ordered Hg0.25Zn0.75S0.75Te0.25 in #8; r²SCAN; calculated band gap Eg: 0.4 eV